Within HSE06 hybrid DFT, Ba2MnTaO6 (No. 139) is found to have a computed direct band gap of 2.90 eV and a computed Eg^SOC of 2.55 eV.
C2H7AgN6O (No. 14) was studied in HSE06 hybrid DFT, where its computed direct band gap equals 4.52 eV and its computed Eg^SOC equals 4.50 eV.
Within HSE06 hybrid DFT, LiV2O5 (No. 31) is found to have a computed direct band gap of 2.70 eV.
K2SeCl2F4 (No. 139) was studied in HSE06 hybrid DFT, where its computed direct band gap equals 3.74 eV and its computed Eg^SOC equals 3.60 eV.
Cu3Mg(OH)6Cl2 (R-3m) was studied in HSE06 hybrid DFT, where its computed direct band gap equals 3.96 eV.
wülfingite (zinc hydroxide) was studied in HSE06 hybrid DFT, where its computed direct band gap equals 4.91 eV and its computed Eg^SOC equals 4.91 eV.
Rb3FeCl5 (No. 97) was studied in HSE06 hybrid DFT, where its computed direct band gap equals 3.68 eV.
Rb3SnF7 (Cm) was studied in HSE06 hybrid DFT, where its computed direct band gap equals 6.62 eV, its computed Eg^SOC equals 6.51 eV and its computed min. direct gap (incl. SOC) equals 6.62 eV.
Within HSE06 hybrid DFT, K3PaV2O8 (C2/m) is found to have a computed direct band gap of 2.63 eV and a computed Eg^SOC of 2.54 eV.
Within HSE06 hybrid DFT, Tl5PS4Br2 (Amm2) is found to have a computed direct band gap of 2.08 eV, a computed Eg^SOC of 1.81 eV and a computed min. direct gap (incl. SOC) of 1.97 eV.
Within r²SCAN+rVV10, K2Zn3Cl8 (No. 12) is found to have a computed direct band gap of 4.84 eV.
Within HSE06 hybrid DFT, Cs3Ge2Cl9 (No. 156) is found to have a computed direct band gap of 2.50 eV and a computed Eg^SOC of 2.32 eV.
Within HSE06 hybrid DFT, K2PtO2 (No. 36) is found to have a computed direct band gap of 3.63 eV, a computed Eg^SOC of 3.50 eV and a computed min. direct gap (incl. SOC) of 3.62 eV.
Cd4MnS5 (No. 160) was studied in HSE06 hybrid DFT, where its computed direct band gap equals 2.32 eV.
Rb2CaThTe4 (No. 10) was studied in HSE06 hybrid DFT, where its computed direct band gap equals 1.97 eV, its computed Eg^SOC equals 1.72 eV and its computed min. direct gap (incl. SOC) equals 1.72 eV.
Within HSE06 hybrid DFT, Sr4PbTe5 (No. 139) is found to have a computed direct band gap of 1.86 eV, a computed Eg^SOC of 1.16 eV and a computed min. direct gap (incl. SOC) of 1.16 eV.
Within HSE06 hybrid DFT, BaCaZnS3 (No. 63) is found to have a computed direct band gap of 3.29 eV and a computed Eg^SOC of 3.11 eV.
BaYBSe4 (No. 11) was studied in HSE06 hybrid DFT, where its computed direct band gap equals 2.43 eV and its computed Eg^SOC equals 2.07 eV.
C2H8CuMoN2O4 (No. 14) was studied in r²SCAN+rVV10, where its computed direct band gap equals 1.85 eV.
Within HSE06 hybrid DFT, C15H16BrNO5 (No. 2) is found to have a computed direct band gap of 3.53 eV and a computed Eg^SOC of 3.52 eV.
Ag2TiI6O18 (R-3) was studied in HSE06 hybrid DFT, where its computed direct band gap equals 3.93 eV, its computed Eg^SOC equals 3.73 eV and its computed min. direct gap (incl. SOC) equals 3.80 eV.
K4SiSe4 (No. 137) was studied in HSE06 hybrid DFT, where its computed direct band gap equals 3.25 eV and its computed Eg^SOC equals 3.22 eV.
Within HSE06 hybrid DFT, ZnFeIrO6 (No. 163) is found to have a computed direct band gap of 1.42 eV.
Within HSE06 hybrid DFT, NiSc2SnO6 (No. 146) is found to have a computed direct band gap of 4.86 eV and a computed Eg^SOC of 4.81 eV.
Within HSE06 hybrid DFT, La2NiIrO6 (No. 2) is found to have a computed direct band gap of 1.64 eV.
Ba3O2(AsO4) (No. 36) was studied in HSE06 hybrid DFT, where its computed direct band gap equals 1.17 eV.
Tl3PaSb3S8 (No. 166) was studied in HSE06 hybrid DFT, where its computed direct band gap equals 0.85 eV.
Within HSE06 hybrid DFT, Cs2PdAuO4 (Amm2) is found to have a computed direct band gap of 1.24 eV.
Within HSE06 hybrid DFT, CuZn2AlTe4 (No. 121) is found to have a computed direct band gap of 2.26 eV, a computed Eg^SOC of 2.01 eV and a computed min. direct gap (incl. SOC) of 2.01 eV.
Within HSE06 hybrid DFT, lithium hexafluoroniobate (LiNbF6) (No. 148) is found to have a computed direct band gap of 7.66 eV and a computed Eg^SOC of 7.58 eV.
Within HSE06 hybrid DFT, Sr2LaSbO6 (No. 225) is found to have a computed direct band gap of 5.09 eV, a computed Eg^SOC of 5.09 eV and a computed min. direct gap (incl. SOC) of 5.09 eV.
Rb2KLuI6 (No. 225) was studied in r²SCAN+rVV10, where its computed direct band gap equals 3.92 eV and its computed Eg^SOC equals 3.68 eV.